Computed values

We ran SCAN on Bi4SiGeO10 in Cm and found that its calculated band gap is 3.00 eV.